DFT results

gaseous Rh(O2CH)⁺, doublet, cation of: (formato)rhodium by ωB97X-D3(BJ) -> Rh Hirshfeld charge 0.92 e, Hirshfeld charge on the formato ligand 0.08 e, Hirshfeld spin on Rh 0.99, Hirshfeld spin population on the formato ligand 0.01
gaseous Rh(Me-amd)(cod), name: (1,5-cyclooctadiene)(N,N'-dimethylacetamidinato)rhodium by ωB97X-D3(BJ) -> Rh Hirshfeld charge 0.33 e, Hirshfeld charge on the N,N'-dimethylacetamidinato ligand -0.18 e, Hirshfeld charge on the 1,5-cyclooctadiene ligand -0.15 e
gaseous Rh(C5Me5)(CO)⁻, doublet, anion of: carbonyl(pentamethylcyclopentadienyl)rhodium by ωB97X-D3(BJ) -> Rh Hirshfeld charge 0.05 e, Hirshfeld charge on the pentamethylcyclopentadienyl ligand -0.63 e, CO ligand charge (Hirshfeld) -0.42 e, Hirshfeld spin on Rh 0.72, Hirshfeld spin population on the pentamethylcyclopentadienyl ligand 0.16, sum of Hirshfeld spin populations on C and O of the carbonyl ligand 0.12
gaseous RhO⁺, triplet, cation of: rhodium monoxide by ωB97X-D3(BJ) -> Rh Hirshfeld charge 1.05 e, O Hirshfeld charge -0.05 e, Hirshfeld spin on Rh 1.07, Hirshfeld spin on O 0.93
gaseous RhCp(C2Me2)(CO)⁻, doublet, rearranged, anion of: (2-butyne)(carbonyl)(cyclopentadienyl)rhodium by ωB97X-D3(BJ) -> Rh Hirshfeld charge 0.26 e, Hirshfeld spin on Rh 0.72
gaseous Rh(OMe)⁺, doublet, rearranged, cation of: methoxorhodium by ωB97X-D3(BJ) -> Rh Hirshfeld charge 0.69 e, Hirshfeld spin on Rh 1.00
gaseous Rh(O2CH)3, name: tris(formato)rhodium by ωB97X-D3(BJ) -> Rh Hirshfeld charge 0.60 e, Hirshfeld charge on each formato ligand -0.20 e
gaseous RhF3⁺, doublet, cation of: rhodium trifluoride by ωB97X-D3(BJ) (remark: a ground state's spin is unsure) -> Rh Hirshfeld charge 1.20 e, Hirshfeld net atomic charge on each fluorine -0.07 e, Hirshfeld spin on Rh 0.93, Hirshfeld spin population on each F atom 0.02